Be5Ag8Li2Ge4SiS20 [C2, No. 5]; HSE06; formation energy from the elements: -0.66 eV per atom
ScMn2N (scandium manganese nitride) [P4/nmm, No. 129]; r2SCAN; formation energy from the elements: -1.02 eV per atom
BiRh2Te3 [Pc]; r2SCAN; formation energy from the elements: -0.42 eV per atom
Pd2Te3 (palladium telluride) [R-3m, No. 166]; r2SCAN+rVV10; formation energy from the elements: -0.34 eV per atom
Co5Ge (cobalt germanide) [C2/m, No. 12]; r2SCAN; formation energy from the elements: 0.04 eV per atom
RhPtAs4 (rhodium platinum arsenide) [P21/c, No. 14]; r2SCAN; formation energy from the elements: -0.51 eV per atom
Nb3SiC [Cmcm, No. 63]; r2SCAN; formation energy from the elements: -0.71 eV per atom
La24V7O48B [Pm, No. 6]; HSE06; formation energy from the elements: -3.33 eV per atom
Ca18Mg5PtO24 [P-1]; PBE0; formation energy from the elements: -2.78 eV per atom
BaPaW2N6 [Cmcm]; r2SCAN+rVV10; formation energy from the elements: -1.22 eV per atom
Sc4In2N3 (scandium indium nitride) [R-3m, No. 166]; r2SCAN; formation energy from the elements: -1.56 eV per atom
intermetallic Mn2IrAg [P4/mmm, No. 123]; revTPSS; formation energy from the elements: -0.10 eV per atom